DFT results

Crystal; Symmetry; System; Method; Remark; Result; experimental value
ZnAu2Ni; P4/mmm; -; N12; doubtful; near-Fermi-level density of states (DOS, window half-width ≈ 0.4 eV) 0.414 states/eV per atom; -
AlNi2Nb; P63/mmc; Zn_Al defect, 1 in 8; r²SCAN; -; "a-axis length 4.017 Å; lattice parameter c 7.667 Å; average distance from the dopant site to its 6 nearest neighbors 2.428 Å; change in average atomic volume -0.116 %"; -
CaLaAuZn; F-43m; (110) surface, 5.2 Å film; r²SCAN; -; near-Fermi-level density of states (DOS, window half-width ≈ 0.2 eV) 0.878 states/eV per atom; -
CuPtPS2; Cmc21; neutral V_S defect (next to 2 Cu and 2 Pt), 30-atom cell; r²SCAN; -; "mean radial displacement of the defect's first coordination shell (positive outward) 0.200 Å; maximum atomic displacement in the host lattice 0.473 Å"; -
MoWTi2C4; R3m; (11-20)-oriented surface, 7.6 Å film; r²SCAN; -; WF 3.96 eV; -
BiYO3; R-3; (0001)-oriented surface, 19.7 Å film; GGA-PBEsol; -; IP 6.22 eV; -
Zn3ZrY2; P-3m1; (10-10)-oriented surface, 4.2 Å film; HSE; -; WF 3.09 eV; -
FeSr4SbO8; Cmmm; neutral V_O defect (next to 1 Fe), 28-atom cell; HSE12; "not the ground state; doubtful"; calculated widest gap in the density of states around EF 1.388 eV; -
Cd2Au4Ca; I4/mmm; (100)-oriented surface, 3.5 Å film; HSE; -; WF 4.78 eV; -
ZnMoZrHf; F-43m; -; GGA-PBEsol; -; volume per atom 17.9 A^3/atom; -
ordered BaSe0.5Te0.5; P4/mmm; (110)-oriented surface, 6.8 Å film; HSE; -; electron affinity χ 2.07 eV; -
Zr6CuTe2; P-62m; (10-10) surface, 13.1 Å film; optB88-vdW; doubtful: it includes the strain energy of another functional's geometry; surface energy per unit area 1.33 J m⁻²; -
ZrTi2PdNi3P4; Pm; -; r²SCAN; -; "mean Zr–neighbor distance (11 nearest neighbors) 2.756 Å; mean Ti–neighbor distance (11 nearest neighbors) 2.714 Å"; -
MoCsO3; P21/m; (110)-oriented surface, 8.0 Å film; GGA-PBEsol; -; IP 3.31 eV; -
δ-Ga2O3; -; neutral V_Ga defect (site 1 of 2), 40-atom cell; HSE06@PBE; -; "calculated widest gap in the density of states around EF 2.277 eV; calculated occupied-unoccupied gap 1.145 eV; total magnetic moment per cell 3 μB; maximum local spin moment 0.367 μB"; undoped Ga2O3 (C2/m): band gap = 4.9 eV (direct)
AgSn4Sb5; I4/mmm; -; r²SCAN; -; calculated bandgap energy 0.00 eV; -
CuCo4Ti; F-43m; -; OFR2; doubtful; "near-Fermi-level density of states (DOS, window half-width ≈ 0.4 eV) 1.068 states/eV per atom; spin polarization around the Fermi energy -57.81 %; maximum local spin moment 1.420 μB"; -
In7As3Sb4; Cm; neutral V_In defect (site 6 of 7), 42-atom cell; SCAN+rVV10; doubtful; "total magnetic moment per cell 0.333 μB; maximum local spin moment 0.041 μB"; -
NbTaAsP; Cm; (010)-oriented surface, 5.1 Å film; r²SCAN; -; WF 4.61 eV; -
In2Te5; C2/m; -; rev-vdW-DF2; -; ΔEf -0.20 eV atom⁻¹; In2Te5 (phase not stated): formation enthalpy = -175.3 kJ/mol (298.15 K)
TcRb2Br2I4; C2/m; (001)-oriented surface, 12.6 Å film; r²SCAN; -; "average nearest-neighbour interatomic distance 2.826 Å; film thickness t from the outermost nuclear positions 9.590 Å; minimum distance between any two atoms 2.478 Å"; -
CoScH3; Cmcm; neutral H_i defect, 40-atom cell, from the pure elements; r²SCAN; doubtful: it includes the strain energy of another functional's geometry; formation energy E_f 0.38 eV; -
SnPt2Sr2; P-1; Zr_Sr defect, 1 in 12; vdW-DF-C09; -; near-Fermi-level density of states (DOS, window half-width ≈ 0.4 eV) 0.536 states/eV per atom; -
cubic VCsF3; -; neutral F_i defect, 30-atom cell; GGA-PBEsol; -; "calculated widest gap in the density of states around EF 1.121 eV; calculated occupied-unoccupied gap 0.000 eV"; -